According to r2SCAN meta-GGA, interstitial H next to interstitial H in CuAu-I ordered InGaAs2 (P-4m2) (In and Ga in alternate (001) planes (the real alloy is mostly random), charge 0, Cs symmetry, atom: the other of the defect's two H, with 1 H as neighbours) has a single-atom spring constant k_max along the stiffest direction with all other atoms clamped of 33.1 eV/Å², an on-site IFC (intermediate axis, other atoms fixed) of 0.72 eV/Å², an on-site force constant along the softest direction (all other atoms fixed) of 0.68 eV/Å² and an EZP(H) − EZP(D) in the harmonic approximation of 53 meV. At the HSE06 hybrid DFT level, S on N's site next to a vacancy of N in wurtzite GaN (P63mc) (in its lowest form at each charge) (remark: its two charges lie on unlike sites or axes; not checked against measurements) shows a defect level E(+1/0) − Ev, hydrostatic strain with ΔV/V₀ = -1.5% of 2.569 eV, a defect level E(+1/0) − Ev, hydrostatic strain with ΔV/V₀ = +1.5% of 2.565 eV, a Fermi level above EV at which the stable charge state changes between +1 and 0, with -2% biaxial strain in the (001) plane of 2.374 eV, a Fermi level above EV at which the stable charge state changes between +1 and 0, with +2% biaxial strain in the (001) plane of 2.569 eV, a Fermi level above EV at which the stable charge state changes between +1 and 0, for the lowest-energy defect orientation at -1% strain under uniaxial stress along [100] of 2.457 eV and a Fermi level above EV at which the stable charge state changes between +1 and 0, for the lowest-energy defect orientation at +1% strain under uniaxial stress along [100] of 2.555 eV.